Formula	Symmetry	Case	Theory	Remark	Result
AlB2-type zirconium diboride	-	-	HSE12s+SOC	-	density of states within about 0.4 eV of the Fermi energy 0.094 states/eV per atom
Ge$_{4}$HfTa$_{4}$Ti$_{2}$Zr	Amm2	at a pressure of 16 GPa	optB86b-vdW	-	density of states within about 0.4 eV of the Fermi energy 0.525 states/eV per atom
SiGe5P6	Cm	-	HSE06+D3(BJ)	-	density of states within about 0.4 eV of the Fermi energy 0.027 states/eV per atom
L12 Pd$_{3}$V	-	-	WC	-	density of states within about 0.4 eV of the Fermi energy 1.046 states/eV per atom; spin polarization near E$_{F}$ 75.09 %; highest spin magnetic moment among all atomic sites 1.333 μ_B
Hf2PdPt5	I4/mmm	-	r2SCAN	-	density of states within about 0.4 eV of the Fermi energy 0.131 states/eV per atom; maximum zone-centre vibrational frequency of the computational cell 201.8 1/cm; E$_{mix}$ (ref. HfPd$_{3}$ and HfPt$_{3}$, both Pm$\bar{3}$m) -16.44 meV atom⁻¹
Ca2Os2Ge2C	C2/m	-	SCAN+rVV10	-	density of states within about 0.4 eV of the Fermi energy 0.331 states/eV per atom
Ta2N	P-31m	-	r2SCAN+SOC	-	density of states within about 0.4 eV of the Fermi energy 0.344 states/eV per atom
TaTiHf2Nb2Si4	P2/m	-	r2SCAN	-	density of states within about 0.4 eV of the Fermi energy 0.356 states/eV per atom; maximum zone-centre vibrational frequency of the computational cell 477.1 1/cm; E$_{mix}$ (ref. TaTiNb$_{4}$Si$_{4}$ and TaTiHf$_{4}$Si$_{4}$, both P4/m) -6.910 meV atom⁻¹
LaCoSi	P4/nmm	-	rev-vdW-DF2	-	density of states within about 0.4 eV of the Fermi energy 0.715 states/eV per atom; spin polarization near E$_{F}$ 9.93 %; highest spin magnetic moment among all atomic sites 0.423 μ_B
AlB2-type tantalum diboride	P6/mmm	-	PBEsol	-	density of states within about 0.4 eV of the Fermi energy 0.326 states/eV per atom; direction-averaged ω$_{p}$ 9.266 eV; free-carrier plasma energy in the ab plane 9.149 eV; ω$_{p}$ ∥ c 9.495 eV; ⟨ρλ⟩ (orientational average) 5.657 10⁻¹⁶ Ω m²; resistivity–mean free path product in the basal plane 5.731 10⁻¹⁶ Ω m²
zirconium hafnium niobium nitride (Zr$_{3}$Hf$_{2}$NbN$_{6}$)	P3m1	at the lattice parameters of Zr$_{3}$Ti$_{2}$NbN$_{6}$	HSEsol	-	density of states within about 0.4 eV of the Fermi energy 0.269 states/eV per atom
ordered Au$_{4}$Sn$_{0.5}$Si$_{0.5}$	P$\bar{4}$2m	-	PBEsol	-	density of states within about 0.4 eV of the Fermi energy 0.192 states/eV per atom; maximum zone-centre vibrational frequency of the computational cell 332.6 1/cm
Nb-Ag-Pd compound Nb$_{4}$AgPd	Cmmm	-	rev-vdW-DF2	-	density of states within about 0.4 eV of the Fermi energy 0.693 states/eV per atom
AsIn$_{6}$PS$_{4}$	C2/m	-	r2SCAN	-	density of states within about 0.4 eV of the Fermi energy 0.272 states/eV per atom
NiSi2	Fm-3m	-	HSE06	-	density of states within about 0.4 eV of the Fermi energy 0.231 states/eV per atom
Hf-Fe-Pd compound Hf$_{2}$FePd$_{9}$	P$\bar{3}$m1	-	PBEsol+SOC	not the ground state	density of states within about 0.4 eV of the Fermi energy 0.546 states/eV per atom; highest spin magnetic moment among all atomic sites 3.398 μ_B; maximum absolute local orbital moment 0.081 μ_B
LaRhSi3	Fmm2	-	TASK	-	density of states within about 0.4 eV of the Fermi energy 0.290 states/eV per atom
barium copper vanadium sulfide (BaCu$_{2}$VS$_{4}$)	I222	-	PBEsol	-	density of states within about 0.4 eV of the Fermi energy 0.331 states/eV per atom; spin polarization near E$_{F}$ 89.65 %; maximum zone-centre vibrational frequency of the computational cell 420.4 1/cm; highest spin magnetic moment among all atomic sites 0.896 μ_B
ordered Sr$_{5}$Mg$_{0.5}$Cd$_{0.5}$	I4/mmm	at the lattice parameters of Ca$_{10}$MgCd	HSE06	-	density of states within about 0.4 eV of the Fermi energy 0.818 states/eV per atom
TiTa5	P2/m	-	HSE06	-	density of states within about 0.4 eV of the Fermi energy 1.119 states/eV per atom
Zr-Ta compound ZrTa$_{5}$	P2/m	-	HSE06	-	density of states within about 0.4 eV of the Fermi energy 1.115 states/eV per atom
Zr-Ir-Pt compound ZrIr$_{2}$Pt	Cmmm	-	HSE06	-	density of states within about 0.4 eV of the Fermi energy 0.335 states/eV per atom
iron cobalt palladium phosphide (FeCoPd$_{2}$P$_{2}$)	P$\bar{4}$m2	-	r2SCAN	-	density of states within about 0.4 eV of the Fermi energy 0.524 states/eV per atom
scandium bismuth telluride (Sc$_{2}$BiTe)	C2/m	-	rev-vdW-DF2	-	density of states within about 0.4 eV of the Fermi energy 0.613 states/eV per atom